Simulation summary

AuSn<sub>2</sub> (Fm-3m) by r2SCAN => heat of formation -0.03 eV atom⁻¹; vs experimental value: AuSn2 (ε, Pbca): formation enthalpy -42.43 kJ/mol (273 K)
GeZr4S3Se7 (P3m1) by rVV10 => lowest q = 0 optical phonon frequency ν<sub>opt</sub> (minus sign if imaginary) 13.55 cm-1